Computed values

r2SCAN predicts that nitrogen incorporated in place of oxygen in an amorphous oxide of In, Ga and Zn in the atomic ratio 1:1:2 (net defect charge 0, nitrogen forming bonds of 1.85 and 1.90 Å to gallium and 1.91 Å to zinc) (remark: a learned potential made the glass) has a Bader effective charge of that N of -1.19 e.
r2SCAN predicts that nitrogen incorporated in place of oxygen in an amorphous oxide of In, Ga and Zn in the atomic ratio 10:1:1 (net charge 0, bond distances: N-Ga 1.93 Å, N-In 2.21/2.33 Å) (remark: a learned potential made the glass) has a Bader effective charge of that N of -1.14 e.
r2SCAN predicts that one N atom replacing one O atom in amorphous Ga-Zn oxide (Ga:Zn atomic ratio 2:1) (charge state 0, N–Ga bond lengths 1.88, 1.92 and 1.93 Å) (remark: a learned potential made the glass) has a Bader effective charge of that N of -1.20 e.
r2SCAN predicts that one N atom replacing one O atom in amorphous Ga-Zn oxide (Ga:Zn atomic ratio 1:1) (net charge 0, bond distances: N-Ga 1.84 Å, N-Zn 1.89/1.94 Å) (remark: a learned potential made the glass) has a Bader effective charge of that N of -1.13 e.
r2SCAN gives one N atom replacing one O atom in amorphous In-Ga oxide (In:Ga atomic ratio 3:1) (net charge 0, bond distances: N-Ga 1.89 Å, N-In 2.25/2.27 Å) (remark: a learned potential made the glass) a Bader effective charge of that N of -1.11 e.
r2SCAN gives nitrogen incorporated in place of oxygen in an amorphous oxide of In, Ga and Zn in the atomic ratio 1:3:2 (charge state 0, N–Ga bond lengths 1.91, 1.91 and 1.91 Å) (remark: a learned potential made the glass) a Bader effective charge of that N of -1.19 e.
r2SCAN gives N on O's site in amorphous Ga-Zn oxide (Ga:Zn = 1:5) (charge 0, with N bonded to Zn at 1.92 Å, Zn at 1.93 Å, Zn at 1.94 Å, Zn at 2.01 Å) (remark: a learned potential made the glass) a Bader effective charge of that N of -1.24 e.
r2SCAN predicts that N occupying the oxygen site in a-InGaZnO4 cooled from the melt at 3 K/ps (charge 0, with N bonded to Ga at 1.92 Å, Zn at 2.01 Å, In at 2.14 Å) (remark: a learned potential made the glass) has a Bader effective charge of that N of -1.16 e.